PBEsol run on In2MnZr2Se6(110) in C2/m, monoclinic, 10.9 Å film finished: electron affinity = 4.50 eV
r2SCAN run on Li2CdCoN2 in Cm, monoclinic (remark: doubtful: a missing or small moment may come from starting with too little spin, or none) finished: density of states within about 0.4 eV of the Fermi level = 0.444 states/eV per atom, shear modulus (Hill average) = 32.25 GPa, Young's modulus (Hill average) = 84.28 GPa
r2SCAN-L run on NbAu2Zn3 in P4/mmm, tetragonal, neutral N interstitial (N_{i}), 24-atom cell finished: density of states within about 0.4 eV of the Fermi level = 0.402 states/eV per atom
HSE06 run on BaPdInGa(11-20) in R3m, rhombohedral, 8.9 Å film (remark: doubtful: it includes the strain energy of another functional's geometry) finished: surface energy = 0.62 J/m²